DFT results

With HSE06 ΔSCF on r2SCAN+rVV10 geometries, we obtain for a surface O atom (bonded to Si, and to V of the adsorbate; 0.4 Å below the adsorbate-free surface's top heavy atom) beside the adsorbed product of the step O-H* + VO(OiPr)3 → O-VO(OiPr)2* + iPrOH on hydroxylated α-cristobalite SiO<sub>2</sub>(101) (single silanols, 4.9 OH/nm²) (coverage 0.61 × 10¹⁴ cm⁻²) (remark: its lab check passed, but had no case like this; the product may have lower forms) a BE(O 1s) relative to E<sub>vac</sub> of the surface prior to adsorption (single-line experimental calibration) of 537.19 eV and an O 1s chemical shift referenced to the substrate's own O 1s line of -0.76 eV.